Simulation summary

Calculations on the isolated neutral Hf–Os diatomic system (lowest electronic state found, positive if the Os end is positive) with scalar-relativistic r2SCAN yield a dipole moment at a separation of 1 Å of -1.50 D, a dipole moment at a separation of 1.1 Å of -1.55 D, a dipole moment at a separation of 1.2 Å of -1.40 D, a dipole moment at a separation of 1.3 Å of -1.29 D, a dipole moment at a separation of 1.4 Å of -1.36 D and a dipole moment at a separation of 1.5 Å of -1.58 D.
Calculations on the SiCl3OCH(CH2N(CH3)2)(CH3) adsorbate on the Ni-terminated δ-Ni2Si(100) slab (bulk lattice constants b < a < c) with optB88-vdW//rev-vdW-DF2 (remark: the same calculation in rev-vdW-DF2 missed its lab check) yield an Ead (negative = bound) of -1.89 eV and a formation energy (against CH4(g), NH3(g), H2O(g), SiH4(g), HCl(g) and H2(g)) of -0.91 eV.
With rev-vdW-DF2, we obtain for CO/Ru(0001) (remark: this method missed its lab check on binding energies) a Gibbs adsorption energy within the harmonic approximation at 200 °C and 10 Pa of -0.89 eV, a Gibbs adsorption energy within the harmonic approximation at 300 °C and 10 Pa of -0.66 eV and a Gibbs adsorption energy within the harmonic approximation at 400 °C and 10 Pa of -0.44 eV.
With RPBE on r2SCAN+rVV10 geometries, we obtain for a wurtzite-type Al0.67Sc0.33N(0001) capacitor with Si-terminated NiSi2(111) electrodes at zero bias (8 cation planes thick, ordered alloy with zigzag chains of the rarer cation, fluorite-type NiSi2 strained to fit the film, abrupt single-domain model) (remark: not checked against measurements) an out-of-plane electric field E_film (negative if opposed to the polarization P) of 0.6 MV/cm.
Calculations on an O atom (bonded to 2 In, 1 Ga and 1 Zn; 3.74 Å from the defect) at an O vacancy (charge +2; the missing O was bonded to 1 In, 1 Ga and 2 Zn; nearest metals Ga at 2.0 Å, Zn at 2.1 Å, Zn at 2.2 Å, In at 2.4 Å and Ga at 3.5 Å) in InGaZnO4 in the amorphous state with HSE06 on r2SCAN geometries (remark: such values missed their lab check; a learned potential made the glass) yield a C_Q(¹⁷O) of 2.41 MHz.
With harmonic transition-state theory on r2SCAN+rVV10//rev-vdW-DF2, we obtain for CCCCC* → CCCC* + C* on Si-terminated NiSi2(111) (remark: the same calculation in rev-vdW-DF2 missed its lab check on barriers; the surface itself rearranges) a decadic logarithm of the forward rate coefficient in s⁻¹ at 200 °C of -9.3, a decadic logarithm of the forward rate coefficient in s⁻¹ at 300 °C of -5.6, a decadic logarithm of the forward rate coefficient in s⁻¹ at 400 °C of -2.9 and a log10 of the reverse reaction rate per site in s⁻¹ at unit coverages and 300 °C of 9.6.
With r2SCAN+rVV10, we obtain for Zr_Ga substitutional defect at the 180° DW on (10-10) in wz-GaN (the zigzag inversion boundary IDB*, charge +1, one defect per 99 Å² of wall, wall moving held flat) (remark: not checked against measurements; uncorrected for its images' field, which can attract the wall) a domain-wall step barrier through the defect, easier direction of 2.997 eV, a barrier to the wall stepping through the defect in the less favourable direction of 3.003 eV, an overall activation energy for the domain wall to cross the defect, easier direction of 3.516 eV and a ΔE_barrier for the DW to pass the defect, overall, harder direction of 3.560 eV.
Calculations on the gas-phase dissociative ionization e⁻ + SiH2(NEt2) → SiH(NEt2) + H⁺ + 2 e⁻ with PBE0-D3(BJ)//ωB97X-D3(BJ) (remark: not checked against measurements) yield a 0 K thermochemical threshold energy of 15.85 eV.